DFT results

Calculations on AgIrS2 (R-3m) with GGA-PBEsol yield an orientationally averaged effective hole mass (harmonic average) of 0.643 mₑ, a Voigt–Reuss–Hill shear modulus of 28.96 GPa, a polycrystalline Young's modulus (Hill) of 80.09 GPa, a stiffness matrix element C11 of 160.8 GPa and a stiffness matrix element C12 of 68.19 GPa. Calculations on AgInSr (Imm2) with PET-OMAD-S (machine-learned potential) yield a mean atomic volume of 26.6 Å³ per atom.